DFT results

amorphous HfO2 film on a monolayer of WSe2, O atom (bonded to 3 Hf at 2.02 to 2.11 Å; 2.7 Å from the defect's centre; 4.5 Å into the amorphous HfO2 from the other interface) at interstitial H (charge +1; 6.7 Å into the amorphous HfO2 from the interface) in a stack by PBEsol ΔSCF on HSE06+D3(BJ) geometries (remark: atoms' shifts narrowly missed their lab check; one small model of the interface; includes a wider rearrangement of the stack) -> change in the same atom's O 1s binding energy on introducing the defect 0.44 eV, O 1s core-level shift in the initial-state approximation, with respect to the same atom in the absence of the defect 0.31 eV, final-state term of ΔEB(O 1s) relative to the same atom in the defect-free model 0.13 eV